Relaxed structures from a DFT study of HfC (Fm-3m); in tension along [110]

They can include metastable forms, forms that only their symmetry keeps from distorting, and reference structures, such as a clean host or a free molecule. Many lattices were held, and may come from another functional.

The crystal (HfC), relaxed in r2SCAN with its tensile strain held at 1% and its other strains free:
{"group": "Immm", "cell": {"a": 3.274, "b": 3.314, "c": 4.633}, "sites": [["C", "2c", 0, 0, 0.5], ["Hf", "2a", 0, 0, 0]]}

The crystal (HfC), relaxed in r2SCAN with its tensile strain held at 2.5% and its other strains free:
{"group": "Immm", "cell": {"a": 3.263, "b": 3.364, "c": 4.622}, "sites": [["C", "2c", 0, 0, 0.5], ["Hf", "2a", 0, 0, 0]]}

The crystal (HfC), relaxed in r2SCAN with its tensile strain held at 5% and its other strains free:
{"group": "Immm", "cell": {"a": 3.25, "b": 3.446, "c": 4.602}, "sites": [["C", "2c", 0, 0, 0.5], ["Hf", "2a", 0, 0, 0]]}

The crystal (HfC), relaxed in r2SCAN with its tensile strain held at 7.5% and its other strains free:
{"group": "Immm", "cell": {"a": 3.239, "b": 3.528, "c": 4.581}, "sites": [["C", "2c", 0, 0, 0.5], ["Hf", "2a", 0, 0, 0]]}

The crystal (HfC), relaxed in r2SCAN with its tensile strain held at 10% and its other strains free:
{"group": "Immm", "cell": {"a": 3.229, "b": 3.61, "c": 4.56}, "sites": [["C", "2c", 0, 0, 0.5], ["Hf", "2a", 0, 0, 0]]}

The crystal (HfC), relaxed in r2SCAN with its tensile strain held at 12.5% and its other strains free:
{"group": "Immm", "cell": {"a": 3.222, "b": 3.692, "c": 4.54}, "sites": [["C", "2c", 0, 0, 0.5], ["Hf", "2a", 0, 0, 0]]}

The crystal (HfC), relaxed in r2SCAN with its tensile strain held at 15% and its other strains free:
{"group": "Immm", "cell": {"a": 3.216, "b": 3.774, "c": 4.519}, "sites": [["C", "2c", 0, 0, 0.5], ["Hf", "2a", 0, 0, 0]]}

The crystal (HfC), relaxed in r2SCAN with its tensile strain held at 17.5% and its other strains free:
{"group": "Immm", "cell": {"a": 3.211, "b": 3.856, "c": 4.5}, "sites": [["C", "2c", 0, 0, 0.5], ["Hf", "2a", 0, 0, 0]]}

The crystal (HfC), relaxed in r2SCAN with its tensile strain held at 20% and its other strains free:
{"group": "Immm", "cell": {"a": 3.208, "b": 3.938, "c": 4.481}, "sites": [["C", "2c", 0, 0, 0.5], ["Hf", "2a", 0, 0, 0]]}

The crystal (HfC), relaxed in r2SCAN with its tensile strain held at 22.5% and its other strains free:
{"group": "Immm", "cell": {"a": 3.202, "b": 4.02, "c": 4.464}, "sites": [["C", "2c", 0, 0, 0.5], ["Hf", "2a", 0, 0, 0]]}

The crystal (HfC), relaxed in r2SCAN with its tensile strain held at 25% and its other strains free:
{"group": "Immm", "cell": {"a": 3.196, "b": 4.102, "c": 4.446}, "sites": [["C", "2c", 0, 0, 0.5], ["Hf", "2a", 0, 0, 0]]}

The crystal (HfC), relaxed in r2SCAN with its tensile strain held at 30% and its other strains free:
{"group": "Immm", "cell": {"a": 3.181, "b": 4.266, "c": 4.414}, "sites": [["C", "2c", 0, 0, 0.5], ["Hf", "2a", 0, 0, 0]]}

The crystal (HfC), relaxed in r2SCAN with its tensile strain held at 32.5% and its other strains free:
{"group": "Immm", "cell": {"a": 3.164, "b": 4.348, "c": 4.404}, "sites": [["C", "2c", 0, 0, 0.5], ["Hf", "2a", 0, 0, 0]]}

The crystal (HfC), relaxed in r2SCAN with its tensile strain held at 35% and its other strains free:
{"group": "Immm", "cell": {"a": 3.138, "b": 4.403, "c": 4.43}, "sites": [["C", "2b", 0, 0.5, 0.5], ["Hf", "2c", 0, 0, 0.5]]}

The crystal (HfC), relaxed in r2SCAN with its tensile strain held at 27.5% and its other strains free:
{"group": "Immm", "cell": {"a": 3.187, "b": 4.184, "c": 4.431}, "sites": [["C", "2c", 0, 0, 0.5], ["Hf", "2a", 0, 0, 0]]}

The crystal (HfC), relaxed in PBEsol with its tensile strain held at 1% and its other strains free:
{"group": "Immm", "cell": {"a": 3.253, "b": 3.294, "c": 4.606}, "sites": [["C", "2c", 0, 0, 0.5], ["Hf", "2a", 0, 0, 0]]}

The crystal (HfC), relaxed in PBEsol with its tensile strain held at 2.5% and its other strains free:
{"group": "Immm", "cell": {"a": 3.239, "b": 3.343, "c": 4.596}, "sites": [["C", "2c", 0, 0, 0.5], ["Hf", "2a", 0, 0, 0]]}

The crystal (HfC), relaxed in PBEsol with its tensile strain held at 5% and its other strains free:
{"group": "Immm", "cell": {"a": 3.222, "b": 3.425, "c": 4.579}, "sites": [["C", "2c", 0, 0, 0.5], ["Hf", "2a", 0, 0, 0]]}

The crystal (HfC), relaxed in PBEsol with its tensile strain held at 7.5% and its other strains free:
{"group": "Immm", "cell": {"a": 3.207, "b": 3.506, "c": 4.561}, "sites": [["C", "2c", 0, 0, 0.5], ["Hf", "2a", 0, 0, 0]]}

The crystal (HfC), relaxed in PBEsol with its tensile strain held at 10% and its other strains free:
{"group": "Immm", "cell": {"a": 3.193, "b": 3.588, "c": 4.542}, "sites": [["C", "2c", 0, 0, 0.5], ["Hf", "2a", 0, 0, 0]]}

The crystal (HfC), relaxed in PBEsol with its tensile strain held at 12.5% and its other strains free:
{"group": "Immm", "cell": {"a": 3.181, "b": 3.669, "c": 4.524}, "sites": [["C", "2c", 0, 0, 0.5], ["Hf", "2a", 0, 0, 0]]}

The crystal (HfC), relaxed in PBEsol with its tensile strain held at 15% and its other strains free:
{"group": "Immm", "cell": {"a": 3.17, "b": 3.751, "c": 4.506}, "sites": [["C", "2c", 0, 0, 0.5], ["Hf", "2a", 0, 0, 0]]}

The crystal (HfC), relaxed in PBEsol with its tensile strain held at 17.5% and its other strains free:
{"group": "Immm", "cell": {"a": 3.159, "b": 3.832, "c": 4.489}, "sites": [["C", "2c", 0, 0, 0.5], ["Hf", "2a", 0, 0, 0]]}

The crystal (HfC), relaxed in PBEsol with its tensile strain held at 20% and its other strains free:
{"group": "Immm", "cell": {"a": 3.149, "b": 3.914, "c": 4.471}, "sites": [["C", "2c", 0, 0, 0.5], ["Hf", "2a", 0, 0, 0]]}

The crystal (HfC), relaxed in PBEsol with its tensile strain held at 22.5% and its other strains free:
{"group": "Immm", "cell": {"a": 3.14, "b": 3.995, "c": 4.456}, "sites": [["C", "2c", 0, 0, 0.5], ["Hf", "2a", 0, 0, 0]]}

The crystal (HfC), relaxed in PBEsol with its tensile strain held at 25% and its other strains free:
{"group": "Immm", "cell": {"a": 3.13, "b": 4.077, "c": 4.439}, "sites": [["C", "2c", 0, 0, 0.5], ["Hf", "2a", 0, 0, 0]]}

The crystal (HfC), relaxed in PBEsol with its tensile strain held at 30% and its other strains free:
{"group": "Immm", "cell": {"a": 3.095, "b": 4.24, "c": 4.414}, "sites": [["C", "2c", 0, 0, 0.5], ["Hf", "2a", 0, 0, 0]]}

The crystal (HfC), relaxed in PBEsol with its tensile strain held at 32.5% and its other strains free:
{"group": "Immm", "cell": {"a": 3.067, "b": 4.322, "c": 4.409}, "sites": [["C", "2c", 0, 0, 0.5], ["Hf", "2a", 0, 0, 0]]}

The crystal (HfC), relaxed in PBEsol with its tensile strain held at 35% and its other strains free:
{"group": "Immm", "cell": {"a": 3.015, "b": 4.403, "c": 4.414}, "sites": [["C", "2c", 0, 0, 0.5], ["Hf", "2a", 0, 0, 0]]}

The crystal (HfC), relaxed in PBEsol with its tensile strain held at 27.5% and its other strains free:
{"group": "Immm", "cell": {"a": 3.111, "b": 4.159, "c": 4.428}, "sites": [["C", "2c", 0, 0, 0.5], ["Hf", "2a", 0, 0, 0]]}

The crystal (HfC), relaxed in RPBE with its tensile strain held at 1% and its other strains free:
{"group": "Immm", "cell": {"a": 3.302, "b": 3.343, "c": 4.673}, "sites": [["C", "2c", 0, 0, 0.5], ["Hf", "2a", 0, 0, 0]]}

The crystal (HfC), relaxed in RPBE with its tensile strain held at 2.5% and its other strains free:
{"group": "Immm", "cell": {"a": 3.291, "b": 3.393, "c": 4.662}, "sites": [["C", "2c", 0, 0, 0.5], ["Hf", "2a", 0, 0, 0]]}

The crystal (HfC), relaxed in RPBE with its tensile strain held at 5% and its other strains free:
{"group": "Immm", "cell": {"a": 3.277, "b": 3.475, "c": 4.641}, "sites": [["C", "2c", 0, 0, 0.5], ["Hf", "2a", 0, 0, 0]]}

The crystal (HfC), relaxed in RPBE with its tensile strain held at 7.5% and its other strains free:
{"group": "Immm", "cell": {"a": 3.266, "b": 3.558, "c": 4.62}, "sites": [["C", "2c", 0, 0, 0.5], ["Hf", "2a", 0, 0, 0]]}

The crystal (HfC), relaxed in RPBE with its tensile strain held at 10% and its other strains free:
{"group": "Immm", "cell": {"a": 3.256, "b": 3.641, "c": 4.6}, "sites": [["C", "2c", 0, 0, 0.5], ["Hf", "2a", 0, 0, 0]]}

The crystal (HfC), relaxed in RPBE with its tensile strain held at 12.5% and its other strains free:
{"group": "Immm", "cell": {"a": 3.248, "b": 3.723, "c": 4.579}, "sites": [["C", "2c", 0, 0, 0.5], ["Hf", "2a", 0, 0, 0]]}

The crystal (HfC), relaxed in RPBE with its tensile strain held at 15% and its other strains free:
{"group": "Immm", "cell": {"a": 3.241, "b": 3.806, "c": 4.559}, "sites": [["C", "2c", 0, 0, 0.5], ["Hf", "2a", 0, 0, 0]]}

The crystal (HfC), relaxed in RPBE with its tensile strain held at 17.5% and its other strains free:
{"group": "Immm", "cell": {"a": 3.236, "b": 3.889, "c": 4.54}, "sites": [["C", "2c", 0, 0, 0.5], ["Hf", "2a", 0, 0, 0]]}

The crystal (HfC), relaxed in RPBE with its tensile strain held at 20% and its other strains free:
{"group": "Immm", "cell": {"a": 3.231, "b": 3.972, "c": 4.521}, "sites": [["C", "2c", 0, 0, 0.5], ["Hf", "2a", 0, 0, 0]]}

The crystal (HfC), relaxed in RPBE with its tensile strain held at 22.5% and its other strains free:
{"group": "Immm", "cell": {"a": 3.226, "b": 4.054, "c": 4.504}, "sites": [["C", "2c", 0, 0, 0.5], ["Hf", "2a", 0, 0, 0]]}

The crystal (HfC), relaxed in RPBE with its tensile strain held at 25% and its other strains free:
{"group": "Immm", "cell": {"a": 3.221, "b": 4.137, "c": 4.486}, "sites": [["C", "2c", 0, 0, 0.5], ["Hf", "2a", 0, 0, 0]]}

The crystal (HfC), relaxed in RPBE with its tensile strain held at 30% and its other strains free:
{"group": "Immm", "cell": {"a": 3.2, "b": 4.303, "c": 4.457}, "sites": [["C", "2c", 0, 0, 0.5], ["Hf", "2a", 0, 0, 0]]}

The crystal (HfC), relaxed in RPBE with its tensile strain held at 32.5% and its other strains free:
{"group": "Immm", "cell": {"a": 3.186, "b": 4.385, "c": 4.451}, "sites": [["C", "2c", 0, 0, 0.5], ["Hf", "2a", 0, 0, 0]]}

The crystal (HfC), relaxed in RPBE with its tensile strain held at 35% and its other strains free:
{"group": "Immm", "cell": {"a": 3.163, "b": 4.444, "c": 4.468}, "sites": [["C", "2d", 0, 0.5, 0], ["Hf", "2a", 0, 0, 0]]}

The crystal (HfC), relaxed in RPBE with its tensile strain held at 27.5% and its other strains free:
{"group": "Immm", "cell": {"a": 3.209, "b": 4.22, "c": 4.472}, "sites": [["C", "2c", 0, 0, 0.5], ["Hf", "2a", 0, 0, 0]]}
